First-principles data

rev-vdW-DF2 run on the reaction MoF5* → MoF4* + F* on Mo(110) precovered with 3.6 C2H5 per nm², 1.12 nm² cell finished: Mo-F bond length in the transition state (breaking bond) = 2.65 angstrom, modulus of the imaginary harmonic frequency of the transition structure on a rigid slab = 85 cm⁻¹, total net Bader charge of the adsorbed species in the TS geometry = -1.98 e, zero-point energy contribution to the forward activation barrier = -0.02 eV
rev-vdW-DF2 run on solid Ni(C9H21Si2)2 (C9H21Si2 has SMILES C[Si](C)(C)C=C[CH-][Si](C)(C)C), molecular crystal, space group P-1 finished: ρ = 1.132 g/cm^3, lowest optical phonon frequency at Γ = 20 cm⁻¹